Computed values

According to transition-state theory on rev-vdW-DF2//r2SCAN+rVV10, the reaction C6H15Si* + H2O → C6H16OSi + H* at a full inhibitor layer of butyl(dimethylamino)dimethylsilane (bound by SiMe2(nBu)(NMe2) + H* → SiC6H15* + C2H7N; 2.1 per nm²) on amorphous SiO2 film surface with an areal OH density of 4.1/nm² (A = 1.45 nm², P = 10 Pa) (remark: r2SCAN+rVV10 missed its lab check on layers' densities and losses; one patch of a glass that a learned potential made; the slab has a lower form) has an Arrhenius-form activation energy for release of the gaseous product from the surface at 250 °C of 0.95 eV and a log10(k_des/s⁻¹) of the gaseous product at 250 °C of 9.8. According to RPBE//r2SCAN+rVV10, the reaction BuSH → SBu* + H* (by S-H scission, on the surface's metal atoms; BuSH = butanethiol) on distorted bare cubic TaN(100) surface (1.54 nm² periodic slab model) (remark: not checked against measurements; a structure isn't fully relaxed; its electronic state is in doubt; the ideal slab's distortion is peculiar to this cell) has an annealed-surface reaction energy, separated reactants to adsorbed products of -1.45 eV. According to transition-state theory on r2SCAN+rVV10, the reaction Y(MeCp)3 → C18H20Y* + H* (by C-H scission, on the surface's metal atoms; Y(MeCp)3 = tris(methylcyclopentadienyl)yttrium) at a full inhibitor layer of butanethiol (bound by BuSH → C4H9S* + ½ H2; 5.6 per nm²) on bare TiN(100) (1.78 nm² cell, gas at 10 Pa) (remark: not checked against measurements; from a constrained structure, not a true saddle; its electronic state is in doubt; the final products' energy is unknown; the inhibitors move aside, over an unknown barrier; the reference layer relaxed to a lower form; with estimated vibrations) has a log10 of net reaction events per site per second at 150 °C, disregarding competing reactions of -59.0, a log10 of net reaction events per site per second at 250 °C, disregarding competing reactions of -47.9 and a log10 of net reaction events per site per second at 350 °C, disregarding competing reactions of -40.4. At the transition-state theory on optB88-vdW//r2SCAN+rVV10 level, the reaction Zr(NMe2)4 → C8H23N4Zr* + H* (by C-H scission; Zr(NMe2)4 = tetrakis(dimethylamido)zirconium) at a full inhibitor layer of aniline (bound by aniline → C6H6N* + ½ H2; 2.7 per nm²) on bare tungsten(110) (A = 1.48 nm², P = 10 Pa) (remark: not checked against measurements; an unconfirmed saddle; with estimated vibrations) shows a log10 of the surface reaction rate constant relative to the adsorbed state, k in s⁻¹, T = 250 °C of -2.2. According to r2SCAN+rVV10, the reaction [C6H5N]H* + ZrCp(NMe2)3 → [C6H5N]Zr(C5H5)(NMe2)2* + HNMe2 (ZrCp(NMe2)3 = (cyclopentadienyl)tris(dimethylamido)zirconium) at a full inhibitor layer of aniline (bound by aniline + OH* → C6H6N* + H2O; 4.2 per nm²) on amorphous HfO2 with 6.7 OH per nm² (1.19 nm² cell) (remark: not checked against measurements; from a constrained structure, not a true saddle; one patch of a glass that a learned potential made) has a TS energy relative to separated reactants of 2.69 eV and a ΔE‡ (from the adsorbed state) of 3.43 eV. At the transition-state theory on rev-vdW-DF2//r2SCAN+rVV10 level, the reaction [C5H5N]* + Ru(tmm)(CO)3 → [C5H5N]Ru(tmm)(CO)2* + CO (Ru(tmm)(CO)3 = tricarbonyl(trimethylenemethane)ruthenium) at a full inhibitor layer of pyridine (bound by pyridine → pyridine*; 1.9 per nm²), less one molecule per cell, on Ru(0001) surface covered by disordered RuO2 with 3.8 OH/nm² (Ru native-oxide model) (A = 1.57 nm², P = 10 Pa) (remark: not checked against measurements; a product has no bond to the surface, and might desorb; from a constrained structure, not a true saddle; its electronic state is in doubt; one patch of a glass that a learned potential made; other bonds change too; with estimated vibrations) shows a log10 of net reaction events per site per second at 150 °C, disregarding competing reactions of -23.7, a log10 of net reaction events per site per second at 250 °C, disregarding competing reactions of -19.4 and a log10 of net reaction events per site per second at 350 °C, disregarding competing reactions of -16.5. At the transition-state theory on r2SCAN+rVV10 level, the reaction Hf(NEtMe)4 → C12H31HfN4* + H* (by C-H scission; Hf(NEtMe)4 = tetrakis(ethylmethylamido)hafnium) on bare cobalt(0001) (A = 1.47 nm², P = 10 Pa) (remark: this method missed its lab check on sticking probabilities; with estimated vibrations) shows an Arrhenius activation energy E_a with the adsorbed state as initial state, T = 250 °C of 0.53 eV, a log10 of the forward prefactor in s⁻¹ at 250 °C, with the adsorbed state as the initial state of 14.9, a log10 of the surface reaction rate constant relative to the adsorbed state, k in s⁻¹, T = 250 °C of 9.8, a log10 of the back-reaction rate constant in s⁻¹ at 250 °C of 5.0 and a base-10 logarithm of the reactive sticking coefficient, 250 °C of 0.0. According to transition-state theory on HSE06-D3(BJ)//r2SCAN+rVV10, the reaction [C6H6N]* + GaCl3 → Cl* + [C6H6N]GaCl2 at a full inhibitor layer of aniline (bound by aniline + OH* → C6H6N* + H2O; 4.5 per nm²) on amorphous Al2O3 film surface with an areal OH density of 7.2/nm² (A = 1.11 nm², P = 10 Pa) (remark: not checked against measurements; an unconfirmed saddle; one patch of a glass that a learned potential made; the slab has a lower form; with estimated vibrations) has a log10 of net reaction events per site per second at 150 °C, disregarding competing reactions of -16.3, a log10 of net reaction events per site per second at 250 °C, disregarding competing reactions of -13.6 and a log10 of net reaction events per site per second at 350 °C, disregarding competing reactions of -11.8. At the RPBE//r2SCAN+rVV10 level, the reaction C8H18O3P* + H2 → OctPO3H2 + H* at a full inhibitor layer of octylphosphonic acid (bound by OctPO3H2 → PC8H18O3* + ½ H2; 5.4 per nm²) on bare copper(111) (1.48 nm² periodic slab model) (remark: r2SCAN+rVV10 missed its lab check on layers' densities and losses; a higher saddle may lie on the way) shows a TS energy relative to separated reactants of 1.27 eV and a max ΔE‡ from a minimum on the path of 0.39 eV. According to transition-state theory on optB88-vdW//r2SCAN+rVV10, bis(ethylbenzene)molybdenum adsorbed on hydrogen-terminated 4H-SiC(0001) surface with one H bonded to each topmost Si (A = 0.98 nm², P = 10 Pa) (remark: not checked against measurements; a structure isn't fully relaxed; crowded by its periodic images; on the hexagonally stacked one of this polytype's two terraces) has a log10 of the equilibrium fractional coverage of the molecular (non-dissociated) precursor state at 250 °C, ignoring its reactions of -4.7. According to r2SCAN+rVV10, the reaction Hf(MeCp)2Me(OMe) → HfC13H17O(Cl)* + CH3* (in which the surface's Si-Cl bond parts, with what it took from the surface in brackets; Hf(MeCp)2Me(OMe) = methoxo(methyl)bis(methylcyclopentadienyl)hafnium) on Cl-capped silicon (100)-(2×1) surface, one Cl on each atom of the dimers (1.18 nm² periodic slab model) (remark: a product has no bond to the surface, and might desorb) has a C-Si distance of the bond formed in the reaction, in the product geometry of 1.87 angstrom. According to transition-state theory on rev-vdW-DF2//r2SCAN+rVV10, MoO2Cl2 adsorbed on a full inhibitor layer of pyridine (bound by pyridine → C5H4N* + ½ H2; 4.6 per nm²) on bare molybdenum(110) (A = 1.54 nm², P = 10 Pa) (remark: not checked against measurements; it binds more strongly between the inhibitors; the adsorbed precursor is ionized, so this holds only at about one per cell; with estimated vibrations) has a log10 of the equilibrium fractional coverage of the molecular (non-dissociated) precursor state at 400 °C, ignoring its reactions of -5.6. According to transition-state theory on rev-vdW-DF2//r2SCAN+rVV10, the reaction O-H* + Ru(tmm)(CO)3 → O-Ru(CO)3(tmm·H)* (Ru(tmm)(CO)3 = tricarbonyl(trimethylenemethane)ruthenium) at a full inhibitor layer of (dimethylamino)trimethylsilane (bound by SiMe3(NMe2) + H* → SiC3H9* + C2H7N; 2.8 per nm²), less one molecule per cell, on wz-CoO(0001) with 5.7 bridging OH nm⁻², as a model of the native oxide on cobalt (A = 1.40 nm², P = 10 Pa) (remark: not checked against measurements; this method nearly closes the oxide's gap; with estimated vibrations) has a log10 of the surface reaction rate constant relative to the adsorbed state, k in s⁻¹, T = 250 °C of -2.3. According to rev-vdW-DF2//r2SCAN+rVV10, the reaction N-H* + RuCp2 → N-Ru(C5H5)* + CpH (RuCp2 = bis(cyclopentadienyl)ruthenium) on β-Si3N4(0001) terminated with 6.0 Cl/nm² and 6.0 NH/nm² (1.50 nm² periodic slab model) (remark: not checked against measurements) has a net reaction energy with reactants and products at infinite separation of 3.11 eV. According to transition-state theory on rev-vdW-DF2//r2SCAN+rVV10, HfI4 adsorbed on a full inhibitor layer of bis(dimethylamino)dimethylsilane (bound by SiMe2(NMe2)2 → SiC6H17N2* + ½ H2; 1.9 per nm²), less one molecule per cell, on bare ruthenium(0001) (1.57 nm² periodic slab model) (remark: not checked against measurements; with estimated vibrations) has an Arrhenius desorption activation energy of the intact molecule at 250 °C of 3.70 eV, a log10(k_des/s⁻¹) for molecular desorption at 150 °C of -25.5, a log10(k_des/s⁻¹) for molecular desorption at 250 °C of -17.1 and a log10(k_des/s⁻¹) for molecular desorption at 350 °C of -11.4.